Simulation summary

Within r²SCAN, Si: the Si(001) surface with 1 As, 1 Si and 2 H added, structure a8ff56 is found to have a total energy change from the initial state of -0.79 eV.